Simulation summary

- gaseous Si(SiH3)F⁺, doublet, cation of: fluoro(silyl)silicon: ωB97X-D3(BJ) zero-point vibrational energy (ZPVE) 0.738 eV, lowest vibrational frequency in the harmonic approximation 93 cm-1, harmonic wavenumber of the highest-frequency mode 2338 cm-1
- gas-phase reaction Hf(NH2)(OMe)3 → Hf(OMe)3 + NH2: a collision-limit estimate on ωB97M(2)//PBE0-D3(BJ) (remark: not checked against measurements) log₁₀ of the upper-bound high-pressure-limit rate coefficient in s⁻¹ at 200 °C -28.1, log₁₀ of the upper-bound high-pressure-limit rate coefficient in s⁻¹ at 300 °C -19.9, log₁₀ of the upper-bound high-pressure-limit rate coefficient in s⁻¹ at 400 °C -14.1
- detachment of the N,N'-dimethylacetamidinate ligand from Al(Me-amd)Cl* to form AlCl* + Me-amd* on CoAl(110) with a mixed Al–Co top layer, Me-amd: N,N'-dimethylacetamidinate: rev-vdW-DF2 (remark: this method puts whole depositions too far uphill) reaction energy at infinite separation of the adsorbed species -0.07 eV
- a-Al2O3 slab with 7.2 surface OH per nm², reaction Mo(MeCp)(CO)2(NO) → Mo(MeCp)(CO)(NO)* + CO (Mo(MeCp)(CO)2(NO) = dicarbonyl(methylcyclopentadienyl)(nitrosyl)molybdenum) at a full inhibitor layer of aniline (bound by aniline + OH* → C6H6N* + H2O; 4.5 per nm²), less one molecule per cell,, surface cell area 1.11 nm², p = 10 Pa: transition-state theory on optB88-vdW//r2SCAN+rVV10 (remark: not checked against measurements; a higher saddle may lie on the way; from a constrained structure, not a true saddle; one patch of a glass that a learned potential made; the constraint may raise the top; the slab has a lower form; the true top may be higher; with estimated vibrations) log10 of the rate constant from the adsorbed state in s⁻¹ at 250 °C -24.5
- HfO2 (Pca21), Ta on Hf's site, in its lowest form at each charge: HSE06 hybrid DFT (remark: not checked against measurements) relaxation volume in charge state 0 -1.9 Å3
- F interstitial in amorphous Ga-Zn-O (Ga:Zn = 1:2), site of a threefold-coordinated fluoride anion at charge -1, F bound to Ga at 1.95 Å and Zn at 2.09 and 2.41 Å, E_F at the bottom of the conduction band, with respect to ½F2: HISS (remark: a learned potential made the glass; not checked against measurements; one site in one model) formation energy of the defect in the -1 charge state -4.38 eV
- Σ51 (117)[1-10] symmetric tilt grain boundary in bcc Mo: LAK + Landauer transport (remark: the same calculation in r2SCAN missed its lab check) Sharvin-corrected specific resistance 0.722 fΩ m², mean electron reflectivity 46.3 %, ballistic Landauer conductance per unit area 0.6412 ×10¹⁵ S/m²
- gas-phase reaction SiMe(NMe2)3 → SiHMe(NMe2)2 + MeN=CH2: transition-state theory on CCSD(T)//PBE0-D3(BJ) (remark: not checked against measurements) log10[k∞(200 °C)/s⁻¹] -24.5, log10[k∞(300 °C)/s⁻¹] -17.9, log10[k∞(400 °C)/s⁻¹] -13.3